The point defect Nb_Zr (site 2 of 2) in orthorhombic Zr3SiO8 (Cmmm, orthorhombic) (substituted fraction x = 1/6) was studied in DFT (PBEsol), where its energy of substitution equals 2.52 eV. Within DFT (PBE), orthorhombic CsBa2AsBr2 (Amm2, orthorhombic) is found to have a lattice constant a of 13.11 Å, a b of 4.720 Å, a unit-cell edge length c of 8.171 Å, a theoretical density of 4.218 g/cm3, a ⟨d_NN⟩ of 3.441 Å and an average bond length from Cs to its 6 closest atoms of 3.624 Å. Within PET-MAD-S 1.6 (machine-learned potential), tetragonal V2Al5 (P4/mbm, tetragonal) is found to have a mean atomic volume of 15.4 Å^3/atom. Within DFT (PBEsol), monoclinic InAlP2 (Cm, monoclinic) is found to have an E_form of -0.37 eV/atom.